First-principles data

ωB97X-D3(BJ) gives gaseous Nb(tBu)F4⁺ (doublet, cation of: (tert-butyl)tetrafluoroniobium) (remark: the ion is at best metastable) a q_Hirshfeld(Nb) of 1.24 e, a net Hirshfeld charge on the tert-butyl fragment of 0.37 e, a minimum Hirshfeld charge on a single F atom of -0.16 e, a most positive Hirshfeld charge on a single F atom of -0.15 e, a spin population (Hirshfeld) of the niobium atom of 0.17 and a Hirshfeld group spin population of the tBu fragment of 0.77. ωB97X-D3(BJ) predicts that gaseous NbF5(thf) (name: pentafluoro(tetrahydrofuran)niobium) has a q_Hirshfeld(Nb) of 1.03 e, a minimum Hirshfeld charge on a single F atom of -0.27 e, a most positive Hirshfeld charge on a single F atom of -0.23 e and a Hirshfeld charge of the coordinated thf of 0.27 e. ωB97X-D3(BJ) gives gaseous NbCl4(NHtBu)⁻ (doublet, anion of: (tert-butylamido)tetrachloroniobium) a q_Hirshfeld(Nb) of 0.60 e, a minimum Hirshfeld charge on a single Cl atom of -0.38 e, a most positive Hirshfeld charge on a single Cl atom of -0.31 e, a q_Hirshfeld(NHC(CH3)3) of -0.26 e, a spin population (Hirshfeld) of the niobium atom of 0.82 and a lowest Hirshfeld spin population on a single Cl atom of 0.01.